{"compound": "amorphous multicomponent oxide with In, Ga and Zn cations in a mole ratio of 1:1:4", "system": "H atom (neighbours Zn at 1.67 Å (which has 3 O), Zn at 1.67 Å (3 O); nearest O at 2.64 and 2.73 Å) at an O vacancy holding two H (charge 0; as two H on metals; the missing O was bonded to 2 In and 2 Zn; nearest metals In at 2.0 Å, Zn at 2.1 Å, Zn at 2.2 Å, In at 2.9 Å and Ga at 3.1 Å)", "method": "LAK on r2SCAN geometries", "remark": "such values missed their lab check, which had only other elements; a learned potential made the glass", "²H quadrupole coupling constant C_Q [MHz]": 0.073, "EFG asymmetry parameter η": 0.31}
{"compound": "a-Ga-Zn-O (cation ratio Ga:Zn = 5:1)", "system": "H atom (neighbours Ga at 1.62 Å (which has 4 O); nearest O at 2.49 and 2.56 Å) at an O vacancy holding two H (charge 0; as two H on metals; the missing O was bonded to 3 Ga; nearest metals Ga at 1.7 Å, Ga at 1.9 Å, Ga at 2.0 Å, Ga at 3.2 Å and Zn at 3.2 Å)", "method": "HSE06 on r2SCAN geometries", "remark": "such values missed their lab check, which had only other elements; a learned potential made the glass; includes a lasting rearrangement of the glass", "²H quadrupole coupling constant C_Q [MHz]": 0.060, "EFG asymmetry parameter η": 0.24}
{"compound": "amorphous multicomponent oxide with In, Ga and Zn cations in a mole ratio of 1:2:1", "system": "H atom (neighbours In at 1.75 Å (which has 4 O), In at 2.29 Å (5 O); nearest O at 2.56 and 2.57 Å) at an O vacancy holding one H (charge -1; as H on metal; the missing O was bonded to 2 In and 1 Ga; nearest metals Zn at 1.6 Å, Ga at 1.7 Å, In at 2.3 Å, In at 2.5 Å and In at 3.7 Å)", "method": "LAK on r2SCAN geometries", "remark": "such values missed their lab check, which had only other elements; a learned potential made the glass; metals trap two of the electrons, and in HSE06 such forms are almost never as stable as charge +1", "²H quadrupole coupling constant C_Q [MHz]": 0.056, "EFG asymmetry parameter η": 0.30}
{"compound": "a-In-Ga-O (cation ratio In:Ga = 1:5)", "system": "H atom (of a hydroxyl; nearest O at 0.991 and 1.78 Å; its O has Ga at 2.00 Å (which has 5 O), In at 2.22 Å (6 O), In at 2.32 Å (5 O)) at interstitial H (charge +1; as a hydroxyl; nearest metals Ga at 2.5 Å, Ga at 2.6 Å, In at 2.8 Å, Ga at 2.8 Å and In at 2.9 Å)", "method": "r2SCAN meta-GGA", "remark": "such values missed their lab check, which had only other elements; a learned potential made the glass", "²H quadrupole coupling constant C_Q [MHz]": 0.218, "EFG asymmetry parameter η": 0.05}
{"compound": "amorphous multicomponent oxide with In, Ga and Zn cations in a mole ratio of 3:2:1", "system": "H atom (neighbours Ga at 1.62 Å (which has 4 O), In at 2.40 Å (5 O); nearest O at 2.51 and 2.51 Å) at an O vacancy holding one H (charge +1; as H on metal; the missing O was bonded to 2 In, 1 Ga and 1 Zn; nearest metals Ga at 1.8 Å, Zn at 2.1 Å, In at 2.2 Å, In at 2.5 Å and In at 3.4 Å)", "method": "HSE06 on r2SCAN geometries", "remark": "such values missed their lab check, which had only other elements; a learned potential made the glass", "²H quadrupole coupling constant C_Q [MHz]": 0.067, "EFG asymmetry parameter η": 0.09}
{"compound": "a-In-Zn-O (cation ratio In:Zn = 5:1)", "system": "H atom (neighbours Zn at 1.74 Å (which has 3 O), In at 2.17 Å (4 O), In at 2.36 Å (5 O); nearest O at 2.69 and 2.69 Å) at interstitial H (charge -1; as H on metal; nearest metals Zn at 1.7 Å, In at 2.2 Å, In at 2.4 Å, Zn at 3.1 Å and In at 3.1 Å)", "method": "LAK on r2SCAN geometries", "remark": "such values missed their lab check, which had only other elements; a learned potential made the glass; usually not the lowest form at this charge; includes a lasting rearrangement of the glass", "²H quadrupole coupling constant C_Q [MHz]": 0.029, "EFG asymmetry parameter η": 0.57}
{"compound": "amorphous multicomponent oxide with In, Ga and Zn cations in a mole ratio of 2:3:1", "system": "H atom (neighbours Ga at 1.55 Å (which has 3 O), In at 2.19 Å (3 O); nearest O at 2.56 and 2.67 Å; H at 2.19 Å) at an O vacancy holding two H (charge 0; as two H on metals; the missing O was bonded to 1 In and 2 Ga; nearest metals In at 1.9 Å, Ga at 2.0 Å, Ga at 2.5 Å, Ga at 3.2 Å and Ga at 3.6 Å)", "method": "LAK on r2SCAN geometries", "remark": "such values missed their lab check, which had only other elements; a learned potential made the glass; includes a lasting rearrangement of the glass", "²H quadrupole coupling constant C_Q [MHz]": 0.087, "EFG asymmetry parameter η": 0.15}
{"compound": "am-Ga₂O₃", "system": "H atom (neighbours Ga at 1.59 Å (which has 3 O), Ga at 2.15 Å (4 O); nearest O at 2.50 and 2.64 Å) at an O vacancy holding one H (charge +1; as H on metal; the missing O was bonded to 3 Ga; nearest metals Ga at 2.0 Å, Ga at 2.0 Å, Ga at 2.2 Å, Ga at 3.1 Å and Ga at 3.3 Å)", "method": "r2SCAN meta-GGA", "remark": "such values missed their lab check, which had only other elements; a learned potential made the glass", "²H quadrupole coupling constant C_Q [MHz]": 0.069, "EFG asymmetry parameter η": 0.19}